First-principles data

formula; space group; method; remark; result
RuCuZnGa intermetallic; Pmmm; r2SCAN; metallic, and in good metals electrons carry most of the heat; "bulk modulus divided by modulus of rigidity 2.52; longitudinal elastic wave velocity (v_l) 5.34 km s⁻¹; transverse speed of sound 2.72 km s⁻¹; mean sound velocity v_m 3.05 km s⁻¹; Debye temperature 386 K; lower limit of lattice thermal conductivity 1.1 W/(m K)"
C4H12Si; Pnma; r²SCAN+rVV10; -; "3p-projected electron count per Si site in the occupied bands 1.9; 2p-projected electron count per C site in the occupied bands 3.7; mean energy of the filled carbon 2p states measured from the valence band edge -2.35 eV; 1s-projected electron count per H site in the occupied bands 0.8; mean energy of the filled hydrogen 1s states measured from the valence band edge -4.85 eV"
La3Ni8Cu intermetallic; R3m; r2SCAN; -; "closest Ni–Ni contact distance 2.46 Å; shortest Ni–Cu bond length 2.71 Å; shortest La–Ni bond length 2.78 Å"
Cs3KZn2Sn2 intermetallic; Pm; HSE06; -; calculated bandgap 0.88 eV
Ba5Ge2N6; C2/c; r2SCAN; -; "avg. Bader charge (Ba) 1.38 e; avg. Bader charge (Ge) 1.80 e; avg. Bader charge (N) -1.75 e"
lanthanum nickel antimonide La4Ni3Sb8; P-4m2; r²SCAN+rVV10; -; resistivity × MFP, worst axis 259 ×10⁻¹⁶ Ω m²
Sr5OS4; I4; r²SCAN+rVV10; -; "2p-projected electron count per O site in the occupied bands 5.4; mean energy of the filled oxygen 2p states measured from the valence band edge -0.96 eV; 3p-projected electron count per S site in the occupied bands 5.4; mean energy of the filled sulfur 3p states measured from the valence band edge -1.09 eV"
Ir2CrGa; I4/mmm; r²SCAN with spin–orbit coupling; -; "orbital magnetic moment of chromium with spins along c 0.033 μ_B; Cr orbital magnetic moment (spin quantization axis along a) 0.061 μ_B"
SrCaAgAu intermetallic; Amm2; r2SCAN; -; DOS at the Fermi level (SOC included) 0.61 per eV per atom
Ba3AuIn3 intermetallic; C2/m; r2SCAN; -; calculated band gap with SOC 0.00 eV
marrite (AgPbAsS3); -; r2SCAN; -; "density of states effective mass for electrons 1.0 mₑ; N_c at 300 K 2.7e+19 cm^-3; energy offset of the second conduction band from the first 0.18 eV; hole effective mass m_h* 1.6 mₑ; effective hole mass for density of states calculations 3.2 mₑ; effective density of states in the valence band at 300 K 1.4e+20 cm^-3"
PdC6N4H8Cl2; P-1; r²SCAN+rVV10 shifted to the HSE06 gap; -; "long-wavelength index of refraction 1.81; high-frequency dielectric constant ε_∞ 3.28; index of refraction n for 589 nm light 1.85; long-wavelength birefringence 0.370; double refraction for 589 nm light 0.404; Abbe number 30"
Sr3Ag11 intermetallic; Immm; r2SCAN; -; atomic volume 22.7 Å3/atom
C20H14Cl2N2; P-1; r²SCAN+rVV10; -; "shortest C–H bond length 1.08 Å; shortest C–N bond length 1.32 Å; closest C–C contact distance 1.39 Å; shortest C–Cl bond length 1.74 Å"
LiHCO3; P-1; r²SCAN+rVV10; -; calculated smallest direct gap 6.21 eV
cesium holmium cadmium telluride CsHoCdTe3; Cmcm; r²SCAN+rVV10; -; "avg. Bader charge (Cs) 0.78 e; avg. Bader charge (Ho) 1.80 e; avg. Bader charge (Cd) 0.48 e; avg. Bader charge (Te) -1.02 e"